Computed values

formula & symmetry & system & method & remark & result \\
\hline
germanium (Ge) & Fd-3m & B_Ge at the perfect screw dislocation, Burgers vector 1/2⟨110⟩, line along ⟨110⟩, core structure: glide set, reconstructed with a double period, one defect per 16.1 Å of line & r2SCAN & - & B nearest-neighbour distance at the dislocation core (q = -1) 2.1 Å; Löwdin atomic charge of B at the dislocation core (defect charge state -1) -0.58 e; distance of the lowest-energy site from the dislocation core centre, charge state -1 4.3 Å; Voronoi excess volume, before segregation, of its most favourable core site at charge -1 -3.3 % \\
α-cristobalite SiO2(101) with 4.9 single silanols per nm² & - & etch step (*O)SiF3 + HF(g) → *OH + SiF4(g) (HF breaking the last Si-O back bond; once the site has reacted with 2 HF), 1.63 nm² cell & r2SCAN+rVV10 & not checked against measurements & initial-state adsorption energy E_ads (negative values indicate binding) -0.74 eV; ΔE_rxn (separated reactants → separated products) -0.12 eV; lowest reaction energy found among the sites, separated reactants to separated products -0.20 eV; reaction energy from the separated reactants to the adsorbed products, before desorption -0.44 eV; product desorption energy 0.32 eV \\
Bi(OH)(g) dissociating to Bi(g) and OH(g) & - & - & ωB97M-V//ωB97X-D3(BJ) & not checked against measurements & D_0 2.76 eV \\
H2O adsorbed on bare monoclinic HfO2(-111) & - & coverage 0.76 per nm², reacted: split into OH (on Hf) and H (on O), 1 O-H bond opened & ωB97M-V//r2SCAN+rVV10 & other products may be lower & reactive chemisorption energy, gas-phase reference (negative = exothermic) -1.68 eV \\